First-principles data

- ordered Mg3In0.5Al0.5 [P4/mmm, No. 123]: DFT-r2SCAN density of states within about 0.4 eV of the Fermi level 0.395 states/eV per atom
- Ti-Nb-Co compound Ti3NbCo8 [Cm, No. 8], neutral Co-site vacancy (VCo) (site 1 of 4), 36-atom cell: DFT-r2SCAN density of states within about 0.4 eV of the Fermi level 1.291 states/eV per atom
- Ag2SnGeTe4 [Fmm2, No. 42], neutral H at an interstitial site (H_i), 32-atom cell: DFT-PBEsol density of states within about 0.4 eV of the Fermi level 0.262 states/eV per atom
- Mo-Sn compound MoSn5 [I4/mcm, No. 140]: MVS density of states within about 0.4 eV of the Fermi level 0.150 states/eV per atom